Compound; Symmetry; System; Functional; Remark; Result
cubic SrVO3; Pm-3m, No. 221; -1.5% (110) biaxial strain; PW91; doubtful; "spin polarisation of the electronic states near the Fermi level 19.69 %; largest local magnetic moment (spin contribution) 0.433 μ_B"
MnMoN2; P63/mmc, No. 194; -; revPBE; doubtful; spin polarisation of the electronic states near the Fermi level -11.83 %